Computed values

- fluorinated wurtzite ZnO(10-10) (F coverage 11.9 nm⁻²), surface Zn atom (bonded to 2 F and O, and to F of the adsorbate; 1.1 Å below the adsorbate-free surface's top heavy atom) beside reacted F2 (split into 2 × F (on Zn)), θ = 0.75 nm⁻²: r²SCAN ΔSCF on r²SCAN+rVV10 geometries (remark: its lab check passed, but had no case like this; the surface is metastable, as it has a lower form; other products may be lower) core-level Zn 2p3/2 binding-energy shift (relative to the substrate's own line) 1.07 eV, initial-state part of the Zn 2p3/2 shift (relative to the substrate's own line) 0.13 eV, final-state (screening) part of the Zn 2p3/2 shift (relative to the substrate's own line) 0.94 eV